DFT results

Si-I, Sn_Si-F_i associate, charge 0, spin 1/2, about Cs symmetry, nucleus: Si with 4 Si at 2.33 to 2.36 Å, 5.42 Å from the atom with the most spin, mean of 2 alike by DFT-HSE06 (remark: this charge is never the stable one; probably depends on the cell's size) → site spin magnetisation (Voronoi-cell integration) 0.019 electrons, s-orbital spin population in the atom's PAW sphere 0.004 electrons, N_p↑ − N_p↓ in the atom's PAW sphere 0.006 electrons
reduced-density amorphous InGaZnO4 (ρ = 5.53 g cm⁻³), In atom (neighbours O at 2.08, 2.13, 2.14, 2.25, 2.27 and 2.36 Å; nearest metal Ga at 2.79 Å; 4.49 Å from the defect) at an O vacancy (charge +1; the missing O was bonded to 2 In and 2 Zn; nearest metals In at 1.9 Å, In at 2.2 Å, Zn at 2.4 Å, Zn at 3.1 Å and Zn at 3.6 Å) by DFT-r2SCAN (remark: not checked against measurements; a learned potential made the glass; this method's Ga and In couplings were 30 to 70% too small in two measured radicals; the isotropic part lacks core polarization; this form is never the stable one in HSE06) → isotropic hyperfine constant A_iso of ¹¹⁵In 91.6 MHz, smallest-magnitude principal value of the ¹¹⁵In hyperfine tensor 90.7 MHz, middle eigenvalue of the In-115 hyperfine matrix (ordered by magnitude) 91.1 MHz, ¹¹⁵In A-tensor principal value (largest by absolute value) 92.9 MHz
AlNi3 (Pm-3m, cubic), F_i, in equilibrium with F2 at 1 bar, compound phases excluded by DFT-r2SCAN (remark: not checked against measurements; run without spin, though r2SCAN would give the crystal moments) → log10 of the equilibrium concentration of dissolved F in atoms per host atom at 100 °C -14.9, log10 of the equilibrium concentration of dissolved F in atoms per host atom at 400 °C -10.2, log10 of the equilibrium concentration of dissolved F in atoms per host atom at 800 °C -7.9
non-crystalline Si3N4 with 4.3 surface NH2 and 4.3 surface NH per square nanometer, (benzene)(1,3-cyclohexadiene)ruthenium adsorbed on a full inhibitor layer of acetic acid (bound by AcOH + NH2* → C2H3O2* + NH3; 4.3 per nm²), lateral cell area: 1.16 nm² by optB88-vdW//r2SCAN+rVV10 (remark: not checked against measurements; one patch of a glass that a learned potential made; the slab has a lower form) → E_ads of the molecule (negative = bound) -1.02 eV